| Compound | Case | Method | Remark | Result |
|---|---|---|---|---|
| amorphous InGaZnO4 of low density (5.53 g/cm³) | 10 non-hydroxyl O atoms (those within 4 Å of the defect) at interstitial H (charge -1; as a hydroxyl; nearest metals Ga at 2.4 Å, In at 2.6 Å, In at 2.8 Å, Ga at 2.8 Å and In at 2.8 Å) | r2SCAN | not checked against measurements; a learned potential made the glass; the structure isn't a minimum in HSE06; metals trap two of the electrons, and in HSE06 such forms are almost never as stable as charge +1; includes a lasting rearrangement of the glass; without the cell's charged background, about 0.2 eV higher per unit of positive charge | average initial-state O 1s core-level binding energy shift relative to the same atoms in the defect-free structure -0.14 eV |
| non-crystalline SiO2 with 4.1 surface OH groups per square nanometer | reaction OH* + HexSH → C6H13S* + H2O (HexSH = hexanethiol), 10 Pa gas pressure, 1.45 nm² cell | transition-state theory on rev-vdW-DF2//r²SCAN+rVV10 | not checked against measurements; one patch of a glass that a learned potential made; the slab has a lower form | Arrhenius activation energy of the gaseous product's desorption step, 250 °C 0.24 eV; log10[k_des(product) (s⁻¹)] at 250 °C 12.0 |